Computed values

compound, symmetry, theory, effective mass of electrons [m_e]
GaIO6Pb, #149, r2SCAN meta-GGA, 0.55
Ca5H2O6, #164, r2SCAN+rVV10, 0.87
BaMnS2, #62, r2SCAN+rVV10, 0.72
BaBiNbO6, P-31c, r2SCAN meta-GGA, 0.70